First-principles data

Formula; Symmetry; Case; Method; Remark; Result
dissociation of adsorbed CHCHO into adsorbed C₂H₂ and O on Ru(10-11); -; -; RPBE//rev-vdW-DF2; -; activation barrier from the adsorbed reactant 0.62 eV
Si2N2O; Cmc21; Mn on Si's site, in its lowest form at each charge; DD-r²SCAN; not checked against measurements; relaxation volume (charge 0) 3.9 Å³
gas-phase reaction Ti(C5Me5)(NEt2)3 → Ti(C5Me5)(NEt2)2 + NEt2; -; -; a collision-limit estimate on ωB97M-V//PBE0-D3(BJ); not checked against measurements; "log10 of an upper bound on the high-pressure rate constant in s⁻¹ (200 °C) -2.6; log10 of an upper bound on the high-pressure rate constant in s⁻¹ (300 °C) 1.7; log10 of an upper bound on the high-pressure rate constant in s⁻¹ (400 °C) 4.6"
wurtzite gallium nitride; P6₃mc, No. 186; oxygen interstitial defect, charge -1, spin 1/2, about Cs symmetry, nucleus: Ga with 5 N at 1.97 to 2.27 Å, 2.27 Å from the atom with the most spin; HSE06; "this charge is never the stable one; the isotropic part lacks core polarization"; "isotropic ⁶⁹Ga hyperfine coupling a -96.2 MHz; axial ⁶⁹Ga hyperfine coupling b (A∥ = a + 2b) 6.30 MHz"
amorphous InZnO_x (In/Zn = 1/1); -; "O atom (bonded to 2 In and 1 Zn; 3.16 Å from the defect) at interstitial H (charge +1; as a hydroxyl; nearest metals Zn at 2.4 Å, In at 2.5 Å, Zn at 2.6 Å, In at 2.6 Å and In at 2.7 Å)"; r²SCAN; "not checked against measurements; a learned potential made the glass; without the cell's charged background, about 0.2 eV higher per unit of positive charge; with the core hole its sign may differ"; "initial-state O 1s binding-energy shift (relative to its element's mean in the defect-free film) -0.53 eV; initial-state O 1s binding-energy shift (relative to the same atom without the defect) 0.00 eV"
polar orthorhombic (Pca21) HfO2 with Y on 6.25% of the cation sites, Sc on 6.25% of the cation sites and compensating vacancies on 3.12% of the O sites; -; stress-free, one quasi-random Hf28Y2Sc2O62 cell, uniform polarization reversal with the polar and spacer layers swapping roles; r²SCAN+rVV10; not checked against measurements; "switching barrier 45.1 meV per formula unit; energy of the reversed state relative to the start, with the dopants left in place 16.7 meV per formula unit; spontaneous polarization (half the charge switched along c) 45.4 μC/cm²"
argutite (germanium dioxide); -; vacancy–silicon complex (V_Ge–Si_Ge), ground-state configuration in each charge state; DD-r²SCAN; "the supercell may bias an open shell's anisotropy; not checked against measurements"; "slope of the formation energy with tensile biaxial strain in the (001) plane (charge -3, Fermi level at the valence band top) -194 meV/%; slope of the formation energy with tensile strain under uniaxial stress along [100] (charge -3, Fermi level at the valence band top, minimum over orientations) -62 meV/%; slope of the formation energy with tensile strain under uniaxial stress along [100] (charge -3, Fermi level at the valence band top, maximum over orientations) -40 meV/%"
bulk crystalline ZrF₄; C2/c; etch reaction ZrF4(s) + 2 PMe3(g) → ZrF4(PMe3)2(g); r²SCAN+rVV10; -; overall reaction energy per atom removed 0.93 eV